Simulation summary

bismuth oxytelluride [I4/mmm, tetragonal] by PW91 → mean atomic volume 20.7 Å³ per atom
zinc silicon nitride [P3m1, trigonal] by HSE06@PBE → theoretical band-gap energy 2.23 eV
Si₂CO₆ [C222, orthorhombic] by PBE0@PBE → theoretical direct gap E_g,dir 8.902 eV
YScGa6N8 [C2/m] by SevenNet-0 (machine-learned potential) → mean atomic volume 10.8 Å³ per atom
Sc₂AlN₃ [C2/m, monoclinic] by PET-MAD-S 1.6 (machine-learned potential) → ΔH_f -1.87 eV atom⁻¹
GeInSbTe₄, 2D form by r2SCAN → theoretical band-gap energy 0.56 eV
Co₅Cu₃ [Fmm2, orthorhombic] by LDA → total magnetic moment per atom 0.95 Bohr magnetons per atom
zirconium diselenide [I4₁/amd, tetragonal] by LAK (remark: doubtful: it includes the strain energy of another functional's geometry) → ΔH_f -1.34 eV atom⁻¹
HgMgSeTe [R3m, rhombohedral] by WC → theoretical band-gap energy 0.20 eV
cubic barium titanate, -1.2% strain applied along the [111] axis by PET-OMAD-S (machine-learned potential) → strain energy per atom 1.698 meV per atom, σ_uniaxial (tensile > 0) -3.662 GPa
Mn₂GaAl₂Ge [P4mm, tetragonal], (001)-plane biaxial strain: -1.6% by PBE (remark: doubtful) → strain energy per atom 6.061 meV per atom
Ta₂S₅ [Pmmn, orthorhombic] by PBE (remark: doubtful: it includes the strain energy of another functional's geometry) → ΔH_f -0.70 eV atom⁻¹
WMoS4, sheet, -2% uniaxial strain along a shortest lattice vector by HSE06@PBE → ionization potential (IP) 5.95 eV
potassium aurate [P-3m1, trigonal], using the AgAuO₂ cell parameters by PBEsol → density of states within about 0.2 eV of the Fermi energy 0.625 states/eV per atom, ⟨v_F⟩ 2.278 10⁵ m/s
SrPbNb₂O₆ [P4/mmm, tetragonal] by MACE-MPA-0 (machine-learned potential) → mean atomic volume 13.7 Å³ per atom
RbTlBr₄ [P2₁/c, monoclinic] by PBEsol → K_0 14 GPa